According to HSE12s, a (010)-oriented Hg₂CdSeTe₂ surface (Cmc2₁, no. 36) (film thickness 3.9 Å) has an EA of 3.79 eV.
According to HISS, the (010) surface of Cd2SeTe (Cm) (4.5 Å film) has an EA of 3.21 eV.
According to DFT (PBEsol), the (100) surface of Mg2AgGaS4 (I-42m) (5.7 Å film) has an EA of 4.37 eV.
According to r2SCAN meta-GGA, a (110)-oriented BiCaO₂I surface (Cmcm, no. 63) (film thickness 20.9 Å) has an EA of 2.16 eV.
According to MS0, a (11-20)-oriented Bi₂CaLi₂Na₂ surface (R-3m, no. 166) (film thickness 12.3 Å) has an EA of 3.13 eV.
According to DFT (PBEsol), a (100)-oriented NaK₂SbO₄ surface (I-4, no. 82) (film thickness 6.1 Å) has an EA of 2.94 eV.
According to r2SCAN meta-GGA, a two-dimensional structure of Sn₂CdO₂Br₂ has an EA of 3.26 eV.
According to r2SCAN+D3(BJ), a (001)-oriented MgBa₂O₃ surface (C2/c, no. 15) (film thickness 18.7 Å) has an EA of 1.04 eV.
According to DFT-LDA, the (001) surface of FeSeS (P213) (13.8 Å film) has an EA of 4.66 eV.
According to GAM, a (111)-oriented Cs₂PoI₆ surface (Fm-3m, no. 225) (film thickness 13.5 Å) has an EA of 4.08 eV.
At the DFT (PBEsol) level, a (10-10)-oriented AuCs₃O surface (P6₃/mmc, no. 194) (film thickness 13.4 Å) shows an EA of 1.56 eV.
According to HSE06 hybrid DFT, a (11-20)-oriented ordered Li₃As₀.₅Sb₀.₅ surface (P-6m2, no. 187) (film thickness 4.5 Å) has an EA of 2.21 eV.
According to HSE06 hybrid DFT, a (001)-oriented slab of CeTeCl (roughly 8 Å in thickness, outermost Te sites occupied by S) (remark: doubtful) has an EA of 3.84 eV.
According to rev-vdW-DF2, a neutral selenium-on-platinum antisite defect in a sheet of PtSnHfSe₆ (cell size N_atoms = 36) has an EA of 5.20 eV.
At the EV93 level, a two-dimensional structure of ordered MoS₁.₅Te₀.₅ (remark: doubtful) shows an EA of 4.25 eV.
According to BEEF-vdW, a (11-20)-oriented Cd₂RaP₂ surface (P-3m1, no. 164) (film thickness 11.0 Å) has an EA of 3.53 eV.